(Zn, Zr)-codoped w-GaN with Zn on 8.33% and Zr on 8.33% of cation sites, film orientation (0001), -2% biaxial strain, Ga40Zn4Zr4N48 simulation cell, one quasi-random structure by r2SCAN+rVV10 (remark: not checked against measurements) -> k_t^2 1.8 %
wurtzite Ga0.75Sc0.25N with Lu on 8.33% of the cation sites, stress-free, one quasi-random Ga32Sc12Lu4N48 cell by DFT-r2SCAN (remark: not checked against measurements) -> k_t^2 10.6 %
(Ca, Ta)-codoped w-GaN with Ca on 25% and Ta on 12.5% of cation sites, unstressed, disorder represented by a single Ga30Ca12Ta6N48 quasirandom cell by DFT (LDA) (remark: not checked against measurements; functionals disagree widely) -> k_t^2 1.6 %
wurtzite Ga0.75Sc0.25N with La on 12.5% of the cation sites, stress-free, one quasi-random Ga30Sc12La6N48 cell by DFT-r2SCAN (remark: not checked against measurements) -> k_t^2 9.5 %